First-principles data

r2SCAN+rVV10 gives CeThN2 (space group R-3m) an enthalpy of formation of -1.79 eV/atom. r2SCAN, harmonic gives cubic Ti3Ga2N (space group No. 213) a lowest Γ-point optical phonon frequency (r2SCAN, negative if imaginary) of 108 1/cm, a maximum Γ-point phonon frequency ω_max (r²SCAN, no non-analytic term correction) of 541 1/cm, a lowest cell-doubling phonon frequency (r2SCAN, negative if imaginary) of 90 1/cm, a largest-magnitude imaginary frequency in the r2SCAN phonon spectrum (shown as negative, 0 if none) of 0 1/cm, a highest r2SCAN phonon frequency of 543 1/cm and a r2SCAN phonon frequency averaged over all modes of 264 1/cm. DFT (r2SCAN) gives the (103) surface of YZrMn4Ge4 (space group P4/mmm) a vacuum work function of 4.04 eV. derived from HSE06, and from the study of self-trapping (r2SCAN+rVV10, with the carrier's self-interaction removed), with any spin-orbit correction predicts that Mg3HgS4 (space group P-43m) has a theoretical separation of the self-trapped hole level from the CBM (any SOC correction included in the gap) of 1.91 eV. DFT (r2SCAN) predicts that PdAu4 (space group R-3m) has an enthalpy of formation of -0.04 eV/atom. DFT (r2SCAN) predicts that tetragonal La4Zn2O (space group No. 139) has a density of 6.18 g/cm³, an energy above the convex hull of competing phases of 40 meV per atom, a cohesive energy of 4.11 eV/atom and an electronic density of states at the Fermi level N(EF) of 0.41 per eV per atom. r2SCAN+rVV10 gives triclinic Ag16Hg7Sn8VSe32 (space group No. 1) (remark: the magnetic order is undecided) a site magnetic moment (max.) of 2.27 μB, a volume magnetization μ0M of 0.02 T and an energy of the lowest non-ferromagnetic order relative to the ferromagnetic state of 0.0 meV per magnetic atom. RPBE predicts that the tetragonal TmPtGa5 (112) surface (space group No. 123) (remark: on (112), nearest to Pt) has a RPBE energy barrier for dissociative chemisorption of H2(g) of 0.487 eV.